Q: What does HISS give for the (100) surface of RaI4 (P-1) (17.4 Å film)?
A: The ionization potential (IP) is 6.59 eV.

Task: estimate the r2SCAN result for the ScBN$_{2}$(001) surface (C2/m, no. 12) (film 9.8 angstroms in thickness).
Answer: ionization potential (IP) 4.75 eV